[r2SCAN on r2SCAN+rVV10 geometries] Ru(0001) with a quarter monolayer of atomic oxygen adsorbed at hcp hollows in a (2×2) arrangement, surface Ru atom (bonded to 9 Ru, and to Cl of the adsorbate; 1.2 Å below the adsorbate-free surface's top heavy atom) beside intact adsorbed SiMe3Cl, coverage 0.99 per nm² (remark: at best metastable, as a reacted form is lower): Q_Bader of Ru (ground state) = 0.07 e, QTAIM charge of Ru in the presence of the core hole, including the hole's charge = -0.21 e
[r2SCAN on r2SCAN+rVV10 geometries] bare RuAl(110), surface Ru atom (bonded to 6 Al and 4 Ru, and to O and C of the adsorbate; 0.1 Å above the adsorbate-free surface's top heavy atom; one of 3 alike) beside intact adsorbed tricarbonyl(1,3-cyclohexadiene)ruthenium, coverage 1.00 per nm²: Q_Bader of Ru (ground state) = -1.40 e, QTAIM charge of Ru in the presence of the core hole, including the hole's charge = -1.30 e, spread of the Ru 3d5/2 initial-state shifts across like atoms (highest minus lowest) = 0.06 eV